Simulation summary

Compound; Space group; System; Method; Remark; Result; lab value
AgGa₃La₂Pd₃Pt; Cm, no. 8; -; PET-OMat-S (machine-learned potential); -; bulk modulus B_0 89 GPa; -
Al₄Mg₂Sr₃(010) slab; C2/m, no. 12; d_slab = 7.2 Å; optB88-vdW; -; WF 2.95 eV; -
GeLaZn₃; Fmm2, no. 42; -; r²SCAN; -; "electronic DOS in a window of about ±0.4 eV centered on the Fermi energy 0.258 states/eV per atom; G_H 54.47 GPa; modulus of elasticity (Hill average) 133.5 GPa; ν_H 0.226; speed of sound (longitudinal, polycrystalline) 4.679 km s⁻¹; transverse sound velocity v_t of the polycrystalline aggregate 2.784 km s⁻¹"; -
Ge₂O₁₆Si₄SnZr; Cm, no. 8; -; r²SCAN; -; atomic volume 9.3 Å³/atom; -
rhombohedral BaBiO3; R-3; -; HSE12s; -; "calculated widest DOS gap near the Fermi level E_F 1.154 eV; calculated electronic gap between occupied and empty levels 1.154 eV"; -
calcium pyroniobate; Fd-3m, no. 227; substitutional Ag impurity at the Ca site (Ag(Ca)), on 1 of 8 sublattice sites; DD-RSH-CAM; doubtful; calculated widest DOS gap near the Fermi level E_F 2.765 eV; undoped Ca2Nb2O7 (phase not stated): band gap = 4.3 eV (powder)
CaAl4; I4/mmm; (100) surface, 6.4 Å film; HISS; -; WF 4.19 eV; -
LuSn₂Zn; -; slab model of the (100) surface, around 8 Å in thickness; GGA-PBEsol; -; "a 4.261 angstrom; lattice constant b 9.507 angstrom; ⟨d_NN⟩ 2.842 angstrom; vertical distance between the top and bottom atoms 6.806 angstrom"; -
MgSnF6; R-3; (11-20) surface, 5.3 Å film; GGA-PBEsol; doubtful: the cells may differ in a second way, such as a distortion that only some of them made, so their differences needn't come from the stated change; E_vac − E_VBM 9.89 eV; -
TaMo3; P4/nmm; (100) surface, 9.5 Å film; r2SCAN+SOC; -; electronic DOS in a window of about ±0.2 eV centered on the Fermi energy 0.858 states/eV per atom; -
GeLaRh(100) slab; I4₁md, no. 109; d_slab = 8.7 Å; GGA-PBEsol; -; WF 3.28 eV; -
ordered Ba₀.₅Sr₀.₅SnSe₂; P2/m, no. 10; substitutional Bi impurity at the Se site (Bi(Se)) (next to 1 Ba, 3 Sn and 2 Sr), on 1 of 16 sublattice sites; DFT-LDA; doubtful: it includes the strain energy of another functional's geometry; energy of substitution 2.49 eV; -
IrRuSi₂Sr(100) slab; I-4m2, no. 119; d_slab = 10.4 Å; MACE-MPA-0 (machine-learned potential); -; surface energy 1.61 J/m2; -
Co₄Ni₃Pd₈Pt; R3m, no. 160; -; PBEsol+DMFT; -; "largest local d moment surviving at long times in the paramagnet 1.701 μ_B; maximum instantaneous local moment of a d shell 1.939 μ_B; m*/m_band 3.192"; -
Au6Ag2Zn3; C2/m; -; rVV10+SOC; -; calculated E_g 0.00 eV; -
Pd₉ZnZr₂; P4/mmm, no. 123; substitutional Ti impurity at the Zr site (Ti(Zr)), on 1 of 4 sublattice sites; mBEEF; -; electronic DOS in a window of about ±0.4 eV centered on the Fermi energy 0.512 states/eV per atom; -